Computed values

cubic ordered W0.75Mo0.25 in Fm-3m, neutral W vacancy (next to 4 Mo and 4 W), simulation box of 32 atoms; HSE06 (remark: doubtful); density of electronic states g(E) within roughly 0.4 eV on either side of the Fermi level 0.356 states/eV per atom
(010)-oriented monoclinic IrP2 surface in P2_1/c, 5.8 Å thick film; r2SCAN+D3(BJ)-ATM; surface energy per unit area 1.95 J/m^2